Computed values

* SiC (P63mc), Ta on Si's site at the Si core of the Frank partial of vacancy type, 4H polytype, Burgers vector 1/4[0001], line along ⟨11-20⟩, fault plane (0001), lowest core structure found, one defect per 12.3 Å of line: r2SCAN (remark: not checked against measurements) (+1/0) transition level above the bulk valence band maximum for the defect at the dislocation core 1.48 eV, (0/-1) transition level above the bulk valence band maximum for the defect at the dislocation core 1.66 eV, ε(+1/0) − E_VBM in the bulk 2.18 eV
* Si (#227), substitutional N on the Si site at the 90° Shockley partial dislocation, Burgers vector 1/6⟨112⟩, line along ⟨110⟩, glide plane (111), core structure: glide set, with the single-period reconstruction, one defect per 15.4 Å of line: r2SCAN (remark: not checked against measurements) (0/-1) transition level above the bulk valence band maximum for the defect at the dislocation core 0.39 eV, ε(+1/0) − E_VBM in the bulk 0.14 eV, ε(0/-1) − E_VBM in the bulk 0.68 eV
* BAs (#216), substitutional P on the B site at the As-core 90° Shockley partial, Burgers vector 1/6⟨112⟩, line along ⟨110⟩, glide plane (111), core structure: glide set, with the double-period reconstruction, one defect per 13.5 Å of line: HSE06 on r²SCAN geometries (remark: not checked against measurements; includes the potential of a charged line, which depends on the cell; an electronic state is unsure) (+1/-2) transition level above the bulk valence band maximum for the defect at the dislocation core 0.22 eV